First-principles data

When AgInLa₄S₈ (F4̄3m) is calculated with PET-OMAD-S (machine-learned potential), the mixing energy relative to La₅AgS₈ and In₅AgS₈ in the F4̄3m structure is 12.22 meV atom⁻¹, the Poisson's ratio (Hill) is 0.403, the isotropic aggregate V_P is 3.958 km s⁻¹, the polycrystalline shear wave velocity is 1.597 km s⁻¹ and the Debye characteristic temperature from elastic data is 178.2 K.